Computed values

Within r2SCAN+D3(BJ), a 2D slab of ZrSn2SSe5 (Cm, no. 8) (2 layers thick) is found to have an electron affinity (EA) of 5.61 eV.

Within HSE, the PbCd3Se2Te2(010) surface (Amm2, no. 38) (thickness t = 10.1 Å) is found to have an electron affinity (EA) of 3.37 eV.

Within N12-SX, a 2D slab of TiSn3S8 (P2/m, no. 10) (2 layers thick) is found to have an electron affinity (EA) of 5.63 eV.

Within DFT-LDA, the (100) surface of Rb2TiCl4Br2 (I4/mmm) (7.1 Å film) is found to have an electron affinity (EA) of 4.86 eV.

Within HSE, the ZnTiO3(010) surface (P-1, no. 2) (thickness t = 9.7 Å) is found to have an electron affinity (EA) of 3.16 eV.

Within HSE, a thin film exposing the (001) face of TiSe2 (approximately 8 Å thick) is found to have an electron affinity (EA) of 5.34 eV.

Within HSE, the (010) surface of SrS2 (C2/c) (9.0 Å film) is found to have an electron affinity (EA) of 2.52 eV.

A 2D slab of MgPb2I6 (C2/m, no. 12) (3 layers thick) was studied in HISS+SOC, where its electron affinity (EA) equals 4.06 eV.

Within SCAN+rVV10, the SrCa2Te3(010) surface (Immm, no. 71) (thickness t = 12.8 Å) is found to have an electron affinity (EA) of 2.70 eV.

Within GGA-PBEsol, the AcCuF6(11-20) surface (R-3m, no. 166) (thickness t = 3.6 Å) is found to have an electron affinity (EA) of 7.59 eV.

O-site N (N_O) in a sheet of MoTlOCl4 (on 1 of 4 sublattice sites) was studied in HSE03, where its electron affinity (EA) equals 5.83 eV.

the LaInOSe2(101) surface (P4/nmm, no. 129) (thickness t = 7.8 Å) was studied in BLYP, where its electron affinity (EA) equals 2.34 eV.

Within rVV10, a 2D slab of Al2Se5 (C2/m, no. 12) (1-layer) is found to have an electron affinity (EA) of 4.13 eV.

The (11-20) surface of Li2MgZnN2 (R3m) (6.9 Å film) was studied in GGA-PBEsol, where its electron affinity (EA) equals 2.46 eV.

the VMoTaO6(001) surface (P-421m, no. 113) (thickness t = 17.1 Å) was studied in HSE (remark: doubtful), where its electron affinity (EA) equals 4.22 eV.

Within HISS, a thin film exposing the (110) face of CdSiSb2 (~9 Å thick, indexed on the ordered crystal's axes, outermost Sb replaced by Bi) is found to have an electron affinity (EA) of 4.16 eV.

A 2D slab of InNbO3 was studied in HSE, where its electron affinity (EA) equals 2.77 eV.

Within r²SCAN, the InGa3BP5(11-20) surface (R3m, no. 160) (thickness t = 5.7 Å) (remark: doubtful: the cells may differ in a second way, such as a distortion that only some of them made, so their differences needn't come from the stated change) is found to have an electron affinity (EA) of 4.71 eV.

Within WC, the orthorhombic perovskite LaYO3(001) surface (thickness t = 11.7 Å) is found to have an electron affinity (EA) of 1.38 eV.

Within TASK, a 2D slab of ordered W0.4Mo0.6S1.8Se0.2 (Cm, no. 8) (2 layers thick) (remark: doubtful) is found to have an electron affinity (EA) of 3.92 eV.

The (110) surface of CsHSe (P21/m) (10.8 Å film) was studied in r²SCAN, where its electron affinity (EA) equals 1.17 eV.

the Sr2ZnNAs(010) surface (P21/m, no. 11) (thickness t = 4.0 Å) was studied in HSE, where its electron affinity (EA) equals 1.89 eV.

Within DFT-LDA, the (100) surface of monoclinic HfO2 (P21/c) (15.1 Å film) is found to have an electron affinity (EA) of 3.96 eV. Measurements on HfO2 (phase not stated) find an electron affinity of 2.7 eV.

Within HISS, the (110) surface of KNa2Sb (Fm-3m) (10.9 Å film) is found to have an electron affinity (EA) of 2.27 eV. As measured, KNa2Sb (cubic, Fm-3m) has an electron affinity of 1 eV (p-type).

The (010) surface of Mn2ZrWO8 (Cmmm) (10.5 Å film) was studied in r²SCAN (remark: not the ground state), where its electron affinity (EA) equals 5.67 eV.

Within GGA-PBEsol, the (001) surface of TaNO (C2/m) (12.8 Å film) is found to have an electron affinity (EA) of 4.47 eV.

Within r²SCAN, the (010) surface of Ca2MgO3 (Immm) (11.6 Å film) is found to have an electron affinity (EA) of 0.90 eV.

the ordered In0.2Ga0.4Al0.4Sb(010) surface (Cm, no. 8) (thickness t = 4.4 Å) was studied in GGA-PBEsol, where its electron affinity (EA) equals 3.80 eV.

Within HSE, the (11-20) surface of Ba2Zn2O2SeTe (P3m1) (10.5 Å film) is found to have an electron affinity (EA) of 1.80 eV.

Within GGA-PBEsol, the (010) surface of Ag2HgGeSe3Te (Cm) (4.2 Å film) is found to have an electron affinity (EA) of 4.07 eV.

Within DFT-LDA, the ordered Mg0.2Hg0.8Se0.2Te0.8(010) surface (Imm2, no. 44) (thickness t = 4.6 Å) is found to have an electron affinity (EA) of 4.06 eV.

the NaIrS2(10-10) surface (P-3m1, no. 164) (thickness t = 12.6 Å) was studied in vdW-DF3-opt2, where its electron affinity (EA) equals 4.43 eV.